Calculated properties

compound, space group, system, theory, remark, result
tetragonal TiNb4C4 (titanium niobium carbide), "I4/m, no. 87", -, BEEF-vdW, -, electronic density of states near the Fermi level (within about 0.4 eV) 0.435 states/eV per atom
LaRuGe3, I4mm, "(100) surface, 4.4 Å film", SG4, doubtful: it includes the strain energy of another functional's geometry, surface energy 1.35 J m-2
orthorhombic SnGe5 (tin germanide), "C222_1, no. 20", "gallium incorporated on the germanium sublattice (Ga_Ge) (site 2 of 4), 1 of 20 replaced", BEEF-vdW, doubtful: it includes the strain energy of another functional's geometry, substitution energy 0.02 eV
monoclinic CsSnF2Br (010), "Cm, no. 8", 7.1 Å thin film, HSE12s, -, electron affinity 2.18 eV
trigonal InAl2P3 (indium aluminum phosphide), "P3m1, no. 156", "neutral aluminum monovacancy (V_Al) (site 1 of 4), 48 atoms per supercell", r2SCAN+D3(BJ), "doubtful: the moment doesn't fit the electron count, so bands are partly filled on this k-mesh", cell spin magnetic moment 1.667 μB; maximum site-projected spin moment 0.357 μB
tetragonal intermetallic PtPd4Cu4 (001), "I4/mmm, no. 139", 5.6 Å thin film, r2SCAN+rVV10, doubtful: it includes the strain energy of another functional's geometry, surface energy 2.07 J m-2
rhombohedral intermetallic Pd3AuSn6, "R-3m, no. 166", -, PET-OMAD-S (machine-learned potential), without LO-TO splitting, highest Γ-point phonon frequency 177 cm-1
tetragonal Sc4TiN4 (scandium titanium nitride), "I4/m, no. 87", "tungsten incorporated on the scandium sublattice (W_Sc), 1 of 16 replaced", DFT-HSE06, doubtful: it includes the strain energy of another functional's geometry, substitution energy 2.85 eV